First-principles data

At the HSE06-D3//r²SCAN+rVV10 level, RuCpEt(CO)2 adsorbed on α-cristobalite SiO2(101) with 4.9 single silanols per nm² (molecular adsorbate, areal density 0.61 nm⁻²) (remark: the same calculation in r2SCAN+rVV10 missed its lab check) shows a binding energy to the surface (negative if bound) of -0.84 eV. At the HSE06-D3//r²SCAN+rVV10 level, H atom adsorbed on the amorphous HfO2 surface at 6.7 OH/nm² (areal density of adsorbates: 0.84 nm⁻²) (remark: not checked against measurements; one small patch, and a learned potential made the glass) shows a binding energy to the surface (negative if bound) of -0.71 eV and an adsorption energy E_ads, with ½ E(H2) as the adsorbate reference of 1.55 eV. According to RPBE-D3//r²SCAN+rVV10, pyrrole adsorbed on Si(100)-(2×1), with one Cl on each dimer atom (molecular adsorbate, areal density 0.85 nm⁻²) (remark: not checked against measurements) has a binding energy to the surface (negative if bound) of -0.28 eV. According to ωB97M-V//r²SCAN+rVV10, SiHMe3 adsorbed on 4H-SiC(0001), with one H on each top Si atom (molecular adsorbate, areal density 1.02 nm⁻²) (remark: not checked against measurements) has a binding energy to the surface (negative if bound) of -0.32 eV. At the optB88-vdW//rev-vdW-DF2 level, TiF3* on N/Ti-terminated TiN(100) (remark: the same calculation in rev-vdW-DF2 missed its lab check) shows a ΔE_ads (negative for stable adsorption) of -2.79 eV and a formation energy E_f with respect to solid titanium and gaseous HF and H2 of -6.25 eV. According to RPBE-D3//r²SCAN+rVV10, CH4 adsorbate on a clean GaAs(110) substrate (molecular adsorbate, areal density 0.74 nm⁻²) (remark: the same calculation in r2SCAN+rVV10 missed its lab check) has a binding energy to the surface (negative if bound) of -0.16 eV. According to RPBE-D3//r²SCAN+rVV10, Si(OEt)4 adsorbed on amorphous Si3N4 with 4.3 NH2 and 4.3 NH per nm² (molecular adsorbate, areal density 0.86 nm⁻²) (remark: not checked against measurements; one small patch, and a learned potential made the glass; the surface is metastable, as it has a lower form) has a binding energy to the surface (negative if bound) of -0.96 eV. At the r²SCAN+rVV10 level, Zr(NMe2)4 adsorbed on amorphous Al2O3 with 7.2 F per nm² (coverage 0.45 per nm², intact) (remark: not checked against measurements; one small patch, and a learned potential made the glass; the surface is metastable, as it has a lower form; a bond of the surface opens) shows a binding energy to the surface (negative if bound) of -3.14 eV. At the HSE06-D3//r²SCAN+rVV10 level, WCl5(ads) on Si0.5Ge0.5(100)-(2×1)-H, with two H per dimer, one on each atom (molecular adsorbate, areal density 0.82 nm⁻²) (remark: not checked against measurements; one random arrangement of the alloy) shows a binding energy to the surface (negative if bound) of -1.17 eV. According to r²SCAN+rVV10, butanal adsorbed on Co(0001), with a full layer of H in fcc hollows (molecular adsorbate, areal density 1.19 nm⁻²) (remark: not checked against measurements; at best metastable, as a reacted form is lower in r2SCAN+rVV10) has a binding energy to the surface (negative if bound) of -0.48 eV. According to rev-vdW-DF2, SiH2Br2 on the Si-terminated (10-12) surface of NbSi2 (remark: this method missed its lab check; some starts fell apart, so it may be short-lived) has a ΔE_ads (negative for stable adsorption) of -1.05 eV and a formation energy taking HBr(g), SiH4(g) and H2(g) as reference states of -2.57 eV. At the rev-vdW-DF2 level, AlCl2I* on Al/Sc-terminated Al3Sc(111) (remark: this method missed its lab check; some starts fell apart, so it may be short-lived) shows a ΔE_ads (negative for stable adsorption) of -2.18 eV and a formation energy (reference phases: Al(s), HCl(g), HI(g), H2(g)) of -5.08 eV. According to vdW-DF2, TiCl4 adsorbed on bare Nb(110) (coverage 0.81 per nm², intact) (remark: the same calculation in r2SCAN+rVV10 missed its lab check) has a binding energy to the surface (negative if bound) of -2.78 eV. At the r²SCAN+rVV10 level, SiMe2(NMe2)2 adsorbed on bare α-MoO3(010) (molecular adsorbate, areal density 0.77 nm⁻²) (remark: not checked against measurements; the gap nearly closes, so it's sensitive to the cell and method; at best metastable, as a reacted form is lower in r2SCAN+rVV10) shows a binding energy to the surface (negative if bound) of -1.04 eV. At the rev-vdW-DF2 level, CH3OH/Rh(211) (remark: this method missed its lab check) shows a ΔE_ads (negative for stable adsorption) of -0.82 eV and a formation energy taking CH4(g), H2O(g) and H2(g) as reference states of 0.35 eV. According to optB88-vdW//rev-vdW-DF2, BHBr2 adsorbed on Mo(110) (remark: the same calculation in rev-vdW-DF2 missed its lab check; some starts fell apart, so it may be short-lived) has a ΔE_ads (negative for stable adsorption) of -2.69 eV and a formation energy taking HBr(g), BH3(g) and H2(g) as reference states of -4.25 eV.